Calculated properties

Sn₂Ba₃O₇ in Cmmm, no. 65 | HSE | theoretical energy band gap: 3.43 eV
InLaS₃ in Pnma, no. 62 | r2SCAN+SOC | theoretical energy band gap: 1.97 eV
Po₃Se₂S₄ in P1, no. 1 | r2SCAN+D3(BJ) | theoretical energy band gap: 1.09 eV
Au₅AgPt₂ in I4/mmm, no. 139, uniaxial [110] strain of -3% | r²SCAN | theoretical energy band gap: 0.00 eV
BaLi₂I₄ in C2/m, no. 12 | LC-ωPBE | theoretical energy band gap: 9.87 eV
SiTe₂ in Ibam, no. 72, (001)-plane biaxial strain: -0.75% | r2SCANh | theoretical energy band gap: 0.84 eV
Al₄PtSi in P4/mmm, no. 123 | HSE | theoretical energy band gap: 0.00 eV
ZrAl₄SiO₁₀ in Amm2, no. 38 | DD-PBE0 | theoretical energy band gap: 7.64 eV
CsSrH2F in P4/mmm, +1% biaxial strain in the (001) plane | HSE | theoretical energy band gap: 3.80 eV
Sc2ZnGeO6 in R3, +3.6% shear strain between [11-20] and [1-100] | HSE | theoretical energy band gap: 5.26 eV
Zr2VRe in R-3m | HSE | theoretical energy band gap: 0.00 eV
Al₄N₃Sb in Pmm2, no. 25 | HSE | theoretical energy band gap: 0.00 eV
MgSrSSe in R3m, no. 160 | HSE | theoretical energy band gap: 3.42 eV
CdAl2GeSbAs3 in Cm | HSE | theoretical energy band gap: 1.36 eV
NbHfLaO₆ in P3̄1c, no. 163, (0001)-plane biaxial strain: +1% | r2SCAN+D3(BJ)-ATM | theoretical energy band gap: 4.21 eV
Sn₃ZrS₈ in R3̄m, no. 166 | DD-r2SCANH | theoretical energy band gap: 1.79 eV